First-principles data

With SevenNet-0 (machine-learned potential), we obtain for the (101) surface of MgZr4Rh5 [P4/mmm] (12.7 Å film) a γ_surf of 1.75 J/m².
Calculations on a slab model of the (001) surface of TiSe2 (~8 Å thick) with DFT-PBEsol yield a lattice parameter along the a axis of 7.103 angstrom, a unit cell dimension b of 7.103 angstrom, an average nearest-neighbour interatomic distance of 2.456 angstrom and an out-of-plane distance between the outermost atoms of 5.451 angstrom.
With HSE12, we obtain for orthorhombic Sc2Se [Pnma] a calculated VBM–CBM gap of 0.00 eV.
Calculations on a 2D form of monoclinic ScGe2Sb3Te8 [Cm] (1L) with r2SCAN+rVV10 yield a cleaving energy of 0.33 J/m².